First-principles data

## Mg impurity at the Σ7 (21-30)[0001] symmetric tilt grain boundary in hexagonal close-packed Ru, solute swapped for a Ru atom 2.3 Å from the plane of the boundary, one per 0.61 nm² of boundary area
r²SCAN results
remark: this method missed its lab check
segregation energy from a substitutional site in bulk Ru (negative if bound): -0.59 eV